A neutral Y vacancy (V_Y) (next to 12 Ni and 4 Y) in Y3HfNi8 (R3m) (periodic cell with 36 atoms) was studied in WC, where its DOS near EF (about ±0.4 eV) equals 0.809 states/eV per atom.
Within PBEsol, a Sb substitutional on Sn (Sb_Sn) (site 2 of 3) in Mg4Pd2Sn5 (P2/m) (1 of 15 replaced) (remark: doubtful: the cells may differ in a second way, such as a distortion that only some of them made, so their differences needn't come from the stated change) is found to have a DOS near EF (about ±0.4 eV) of 0.411 states/eV per atom.
A neutral Te vacancy (V_Te) in PtSeTe (P3m1) (periodic cell with 27 atoms) was studied in rev-vdW-DF2, where its DOS near EF (about ±0.4 eV) equals 0.434 states/eV per atom.
Within optB88-vdW, Co4InSe8 (F-43m) is found to have a DOS near EF (about ±0.4 eV) of 0.654 states/eV per atom.
Within r2SCAN, Co2PdAl3 (P4/mmm) is found to have a DOS near EF (about ±0.4 eV) of 0.375 states/eV per atom.
Within r²SCAN+rVV10, a Ni substitutional on Co (Ni_Co) (site 4 of 5) in Co5Pt7 (Cm) (1 of 15 replaced) is found to have a DOS near EF (about ±0.4 eV) of 0.823 states/eV per atom, a spin polarization near the Fermi level of -47.79 %, a net spin magnetization integrated over the cell of 36.74 μ_B and a highest spin moment of any atom of 2.223 μ_B.
Within r²SCAN+SOC, a neutral Ir-on-Ga antisite (Ir_Ga) in Ti5IrGa2 (I4/mmm) (periodic cell with 32 atoms) is found to have a DOS near EF (about ±0.4 eV) of 0.826 states/eV per atom.
Ni3C (P6322) was studied in r²SCAN-L, where its DOS near EF (about ±0.4 eV) equals 0.685 states/eV per atom.
A Sb substitutional on As (Sb_As) in Sc3AsS2 (P-3m1) (1 of 4 replaced) was studied in PBEsol, where its DOS near EF (about ±0.4 eV) equals 0.430 states/eV per atom.
Within HSE06, B substituting for Co in delafossite PdCoO2 (R-3m) (1 in 7) is found to have a DOS near EF (about ±0.4 eV) of 0.085 states/eV per atom.
A neutral Ge vacancy (site 4 of 7) in Sn5Si2Ge7 (R3m) (42-atom cell) was studied in PBEsol, where its DOS near EF (about ±0.4 eV) equals 0.217 states/eV per atom.
Within HSE06, a neutral Mg vacancy (V_Mg) (site 2 of 3) in SrMg6Al2 (P4/mmm) (periodic cell with 72 atoms) is found to have a DOS near EF (about ±0.4 eV) of 0.397 states/eV per atom.
Within PBEsol, an In substitutional on Pd (In_Pd) (site 1 of 5) in NbMnPd14 (P4/mmm) (1 of 28 replaced) is found to have a DOS near EF (about ±0.4 eV) of 0.961 states/eV per atom, a spin polarization near the Fermi level of 0.18 %, a net spin magnetization integrated over the cell of 8.582 μ_B and a highest spin moment of any atom of 3.860 μ_B.
Within PBEsol, La5ScAs2S (Cm) is found to have a DOS near EF (about ±0.4 eV) of 1.068 states/eV per atom, a Hill-averaged shear modulus GH of 22.22 GPa, an aggregate Young's modulus Y (VRH) of 57.82 GPa, a highest phonon frequency at q = 0 for the cell used in the calculation of 284.4 cm-1, a ΔH_mix relative to Sc6As2S (C2/m) and La6As2S (C2/m) of 43.88 meV/atom and a Poisson's ratio from the Hill-averaged bulk and shear moduli of 0.301.
LaNi9In2 (P4/mbm) was studied in PBEsol, where its DOS near EF (about ±0.4 eV) equals 1.281 states/eV per atom, its spin polarization near the Fermi level equals -12.39 % and its highest spin moment of any atom equals 0.160 μ_B.
Within PBEsol, a neutral O vacancy (V_O) (site 3 of 3) in SrPdPO5 (C2/c) (periodic cell with 32 atoms) is found to have a DOS near EF (about ±0.4 eV) of 0.301 states/eV per atom.